SrHfO3 (perovskite, 8 f.u.) with In-for-Hf substitution (×1) and interstitial H (×1), minimum-energy configuration among those sampled, fully optimized, P1 symmetry, a ≤ b ≤ c in pseudocubic notation by LDA (remark: the same calculation in r2SCAN+rVV10 missed its lab check) → soft-mode frequency (E ∥ a) 236 cm^-1, soft-mode frequency ωs in the b direction 206 cm^-1, wavenumber of the soft transverse optical phonon polarised along c 190 cm^-1, soft-mode fraction of the ionic dielectric constant along a 0.12, fractional soft-mode contribution to ε_ion along b 0.12, soft-mode fraction of the ionic dielectric constant along c 0.27
Sr-site co-substituted SrZrO3 perovskite (1 Bi + 1 Li, 8-f.u. cell), min-energy config. found, stress = 0, SG Pm, axes apc ≤ bpc ≤ cpc by r2SCAN+rVV10 (remark: this method missed its lab check; another form of the cell is lower in this method; the cell is polar, so this may be a frozen ferroelectric's response) → soft-mode frequency (E ∥ a) 222 cm^-1, soft-mode frequency ωs in the b direction 213 cm^-1, wavenumber of the soft transverse optical phonon polarised along c 56 cm^-1, soft-mode fraction of the ionic dielectric constant along a 0.41, fractional soft-mode contribution to ε_ion along b 0.19, soft-mode fraction of the ionic dielectric constant along c 0.30
perovskite BaTiO3 with 1 Nb for Ti and 1 N for O in 8 formula units, lowest arrangement found, stress-free, space group Cm, pseudocubic axes a ≤ b ≤ c by LDA (remark: the same calculation in r2SCAN+rVV10 missed its lab check; the cell is polar, so this may be a frozen ferroelectric's response) → soft-mode frequency (E ∥ a) 141 cm^-1, soft-mode frequency ωs in the b direction 141 cm^-1, wavenumber of the soft transverse optical phonon polarised along c 275 cm^-1, soft-mode fraction of the ionic dielectric constant along a 0.24, fractional soft-mode contribution to ε_ion along b 0.24, soft-mode fraction of the ionic dielectric constant along c 0.39
BaZrO3 (perovskite, 8 f.u. cell, 1 C in place of Zr), stress-free, space group Cm, pseudocubic axes a ≤ b ≤ c by GGA-PBEsol (remark: the same calculation in r2SCAN+rVV10 missed its lab check; the cell is polar, so this may be a frozen ferroelectric's response) → soft-mode frequency (E ∥ a) 113 cm^-1, soft-mode frequency ωs in the b direction 115 cm^-1, wavenumber of the soft transverse optical phonon polarised along c 115 cm^-1, soft-mode fraction of the ionic dielectric constant along a 0.21, fractional soft-mode contribution to ε_ion along b 0.10, soft-mode fraction of the ionic dielectric constant along c 0.10
KTaO3 (perovskite, 8 f.u. cell, 2 Nb in place of Ta), Cm structure, one quasi-random supercell, no external stress, pseudo-cubic axes a, b, c from shortest to longest by GGA-PBEsol (remark: the same calculation in r2SCAN+rVV10 missed its lab check; functionals disagree on how polar it is; the cell is polar, so this may be a frozen ferroelectric's response; the soft mode is very sensitive to the pseudopotentials) → soft-mode frequency (E ∥ a) 84 cm^-1, soft-mode frequency ωs in the b direction 84 cm^-1, wavenumber of the soft transverse optical phonon polarised along c 77 cm^-1, soft-mode fraction of the ionic dielectric constant along a 0.53, fractional soft-mode contribution to ε_ion along b 0.53, soft-mode fraction of the ionic dielectric constant along c 0.59
anatase-type TiO2 with Ti-site co-doping by 2 Zn and 4 Sb per 12 formula units, lowest arrangement found, stress-free, space group Cc, the ideal anatase cell's axes a ≤ b by LDA (remark: the same calculation in r2SCAN+rVV10 missed its lab check) → soft-mode frequency (E ∥ a) 258 cm^-1, soft-mode frequency ωs in the b direction 100 cm^-1, wavenumber of the soft transverse optical phonon polarised along c 373 cm^-1, soft-mode fraction of the ionic dielectric constant along a 0.28, fractional soft-mode contribution to ε_ion along b 0.13, soft-mode fraction of the ionic dielectric constant along c 0.12
perovskite SrTiO3 with 2 Na for Sr and 2 Ta for Ti in 8 formula units, one quasi-random cell, stress-free, space group Cm, pseudocubic axes a ≤ b ≤ c by GGA-PBEsol (remark: the same calculation in r2SCAN+rVV10 missed its lab check; the cell is polar, so this may be a frozen ferroelectric's response; omits the quantum motion that keeps real SrTiO3 non-polar) → soft-mode frequency (E ∥ a) 127 cm^-1, soft-mode frequency ωs in the b direction 137 cm^-1, wavenumber of the soft transverse optical phonon polarised along c 137 cm^-1, soft-mode fraction of the ionic dielectric constant along a 0.13, fractional soft-mode contribution to ε_ion along b 0.11, soft-mode fraction of the ionic dielectric constant along c 0.11
anatase-type TiO2 with Ti-site co-doping by 2 La and 1 W per 8 formula units, stress-free P1 structure, lowest-energy arrangement identified, parent anatase axes, a ≤ b by LDA (remark: the same calculation in r2SCAN+rVV10 missed its lab check; the anatase cell is probably only metastable; the anatase cell is partly reconstructed) → soft-mode frequency (E ∥ a) 503 cm^-1, soft-mode frequency ωs in the b direction 174 cm^-1, wavenumber of the soft transverse optical phonon polarised along c 162 cm^-1, soft-mode fraction of the ionic dielectric constant along a 0.14, fractional soft-mode contribution to ε_ion along b 0.14, soft-mode fraction of the ionic dielectric constant along c 0.16
rock-salt MgO with 1 Ti and 2 Li on Mg sites in a 16-formula-unit supercell, lowest-energy configuration found, zero stress, space group I4/mmm, pseudocubic axes with a ≤ b ≤ c by LDA (remark: the same calculation in r2SCAN+rVV10 missed its lab check) → soft-mode frequency (E ∥ a) 263 cm^-1, soft-mode frequency ωs in the b direction 270 cm^-1, wavenumber of the soft transverse optical phonon polarised along c 270 cm^-1, soft-mode fraction of the ionic dielectric constant along a 0.11, fractional soft-mode contribution to ε_ion along b 0.11, soft-mode fraction of the ionic dielectric constant along c 0.11